Simulation summary

Al-adatom-stabilized clean AlN(0001)-(2×2) surface, reaction GeH4(g) → GeH3* + H* (dissociative adsorption; GeH3 goes to the Al rest atom and H to the Al adatom) at an adatom and the nearest rest atom (bare Al and bare Al), 1.00 nm² cell; rev-vdW-DF2//r²SCAN+rVV10 (remark: not checked against measurements); adsorption energy before reaction (negative if bound): -0.46 eV
otherwise hydrogen-terminated Si(111) surface, reaction SiHCl3(g) → SiHCl2* + Cl* (dissociative adsorption) at two neighbouring top atoms (bare Si and bare Si), 1.15 nm² cell; r²SCAN+rVV10 (remark: not checked against measurements); adsorption energy before reaction (negative if bound): -0.33 eV; reaction energy from separated reactants to product: -2.53 eV
a-SiO2 with 4.1 Si-CH3 groups/nm², etch step (*O)2Si(CH3)2 + HCl(g) → (*O)SiCl(CH3)2 + *OH (HCl breaking the Si-O back bond), at the Si that starts bonded to O at 1.64, O at 1.65, C at 1.84 and C at 1.85 Å, whose 1.65 Å bond breaks, 1.45 nm² cell; HSE06-D3(BJ)//r²SCAN+rVV10 with a ωB97M-V cluster correction (remark: not checked against measurements; one patch of a glass that a learned potential made; one site of one small amorphous model); reactant adsorption energy (negative if bound): -0.30 eV
hydroxylated α-Al2O3(0001) with 15.3 bridging OH/nm², reaction O-H* + MoF6 → O-MoF5* + HF (first ligand exchange), 1.37 nm² cell; RPBE//r²SCAN+rVV10 (remark: not checked against measurements); adsorption energy before reaction (negative if bound): 0.65 eV; ΔE_rxn from the separated reactants to the separated products: -0.07 eV; energy change from separated reactants to products still adsorbed on the surface: -0.41 eV; energy needed to release the adsorbed product into the gas phase: 0.34 eV
TiN(111), with a full layer of NH in the places of the next N, etch step *Ti + *NH2 + HF(g) → *Ti-F + NH3(g) (HF turning NH2 into NH3; once the site has reacted with 1 HF), 0.93 nm² cell; rev-vdW-DF2//r²SCAN+rVV10 (remark: not checked against measurements); adsorption energy before reaction (negative if bound): -0.47 eV; ΔE_rxn (separated reactants → separated products): 0.48 eV; reaction energy from the separated reactants to the separated products, at the best site found: -1.31 eV; reaction energy with products still adsorbed, relative to the separated reactants: -0.49 eV
otherwise H-covered Si(001)-2×1, with one Ga atom in the nearest like top site that isn't bonded to the site, reaction Ge2H6(g) → GeH3* + GeH3* (dissociative adsorption) at the two atoms of one dimer (bare Si and bare Si), no H on Ga, 2.36 nm² cell; r²SCAN+rVV10 (remark: not checked against measurements); adsorption energy before reaction (negative if bound): -0.64 eV; reaction energy from separated reactants to product: -2.70 eV
clean Si(001)-(2×1) surface with one Ge substituted just below the reaction site, reaction SiH4(g) → SiH3* + H* (dissociative adsorption) at the two atoms of one dimer (bare Si and bare Si), 2.36 nm² cell; HSE06-D3(BJ)//r²SCAN+rVV10 (remark: not checked against measurements); adsorption energy before reaction (negative if bound): -0.51 eV; reaction energy from separated reactants to product: -2.34 eV
β-Si3N4(0001) with 6.0 NH2 and 6.0 NH per nm², etch step (*N)2(*NH)SiBr + HF(g) → (*N)2SiBrF···*NH2 (HF adding across the Si-N back bond (to *NH)), 1.50 nm² cell; HSE06-D3(BJ)//r²SCAN+rVV10 (remark: not checked against measurements); reactant adsorption energy (negative if bound): -0.62 eV
bare monoclinic HfO2(-111), etch step *HfBr + HBr(g) → *HfBr-Br + H (on 1 O) (HBr splitting its H-Br bond; once the site has reacted with 1 HBr), 1.31 nm² cell; ωB97M-V//r²SCAN+rVV10 (remark: not checked against measurements); adsorption energy before reaction (negative if bound): -0.65 eV
Ru(0001), with a quarter layer of O in hcp hollows (2×2), reaction SiH3(NiPr2) → SiH3* + NiPr2* (dissociative adsorption), 1.01 nm² cell; rev-vdW-DF2//r²SCAN+rVV10 (remark: not checked against measurements); adsorption energy before reaction (negative if bound): -1.36 eV
a-Ta2O5 surface with an areal OH density of 4.7 × 10¹⁴ cm⁻², reaction O-H* + HfCp(NMe2)3 → O-Hf(C5H5)(NMe2)2* + HNMe2 (first ligand exchange), 1.27 nm² cell; rev-vdW-DF2//r²SCAN+rVV10 (remark: not checked against measurements; one patch of a glass that a learned potential made); reactant adsorption energy (negative if bound): -1.36 eV; ΔE_rxn (separated reactants → separated products): -1.65 eV; reaction energy from separated reactants to separated products at the most favorable site found: -1.79 eV; relative energy of the adsorbed product state before desorption (separated reactants = 0): -2.51 eV; energy change on desorption of the product molecule (adsorbed → gas): 0.86 eV
clean Ge(001)-(2×1) surface, reaction H2O(g) → OH* + H* (dissociative adsorption) at neighbouring atoms of two dimers in one row (bare Ge and bare Ge), 2.56 nm² cell; RPBE//r²SCAN+rVV10 (remark: not checked against measurements); adsorption energy before reaction (negative if bound): -0.19 eV; reaction energy from separated reactants to product: -0.43 eV
monolayer MoS2, etch step ClF3(g) → ClF2 (near the surface, with no covalent bond to it) + F (on 1 S), where the ClF2 is held as an anion (ClF3 breaking its Cl-F bond), 1.40 nm² cell; rev-vdW-DF2//r²SCAN+rVV10 (remark: not checked against measurements); adsorption energy before reaction (negative if bound): -0.38 eV; reaction energy relative to the separated reactants: -0.44 eV
diamond(111), with one H on each top C atom, etch step (*C)3CH + H2O(g) → (*C)3C(OH) + H2(g) (H2O replacing H), 0.88 nm² cell; RPBE//r²SCAN+rVV10 (remark: not checked against measurements); adsorption energy before reaction (negative if bound): 0.04 eV; ΔE_rxn (separated reactants → separated products): 1.17 eV; reaction energy with products still adsorbed, relative to the separated reactants: 1.18 eV; energy of the desorbed gaseous product relative to its adsorbed state: -0.01 eV
H-covered 4H-SiC(000-1) with bilayer steps, apart from the reacting sites, reaction AlCl3(g) → AlCl2* + Cl* (dissociative adsorption) at two neighbouring atoms of a step's edge (bare Si and bare Si), 2.62 nm² cell; ωB97M-V//r²SCAN+rVV10 (remark: not checked against measurements; a structure isn't fully relaxed; its electronic state is in doubt); adsorption energy before reaction (negative if bound): -3.77 eV
otherwise H-terminated GaN(0001) slab with its in-plane lattice constants strained by +1.5%, reaction NH3(g) + CH3* → NH2* + CH4(g) (exchange with a surface group; the molecule's H atom bonds to the surface group's C atom, and the rest of the molecule stays on the surface) at a surface Ga atom, H on three top atoms in four, a neighbouring Ga bears H, 1.08 nm² cell; rev-vdW-DF2//r²SCAN+rVV10 (remark: not checked against measurements); adsorption energy before reaction (negative if bound): -1.71 eV; ΔE_rxn from the separated reactants to the separated products: -0.63 eV; energy change from separated reactants to products still adsorbed on the surface: -0.54 eV; energy needed to release the adsorbed product into the gas phase: -0.10 eV